Within r2SCAN, the (001) surface of MgTiRuS4 [Imma] (remark: perhaps lowered by a distortion) is found to have a surface energy per unit area of 0.6 J/m^2.

Within r²SCAN+D4, the (010) surface of Pt2Te [Cmcm] is found to have a surface energy per unit area of 0.2 J/m^2.